Calculated properties

- 3R-AgScO2, Sc antisite on the Ag site: r2SCAN with HSE06 band edges unpaired electron number in the q = +2 state 0.00, unpaired electron number in the q = +1 state 1, unpaired electron number in the q = 0 state 0.00, unpaired electron number in the q = -1 state 1
- intermetallic Sc4Ru3Al in R-3m, #166, (01-12) facet, outermost layer half a plane of Ru, subsurface 2 Sc: r2SCAN meta-GGA vertical relaxation of surface ruthenium (negative towards the centre of the slab) -0.39 Å